First-principles data

polar orthorhombic hafnium dioxide (space group #29), defect pair of Zr at the Hf position and Ta at the Hf position, charge -1, spin 1, about C1 symmetry, nucleus: Ta with 7 O at 2.12 to 2.30 Å, part of the defect and with the most spin by DFT-HSE06 (remark: the electron may be partly the host's own) => Voronoi atomic spin population ρ 1.306 electrons, net s-electron spin within the atom's projector augmented-wave sphere 0.129 electrons, integrated p spin density inside the atomic PAW sphere 0.002 electrons, d-projected spin magnetization within the atom's PAW sphere 1.256 electrons, atomic f spin population ρf (PAW sphere) 0.002 electrons